crystal	system	method	e²qQ/h of ⁷³Ge [MHz]	net spin within the atom's Voronoi cell [electrons]
rutile GeO₂	Ni_Ge, charge -2, spin 1, about D2h symmetry, nucleus: Ge with 6 O at 1.80 to 1.93 Å, 3.43 Å from the atom with the most spin, mean of 4 alike	DD-PBE0 on HSE06 geometries	34.2	0.002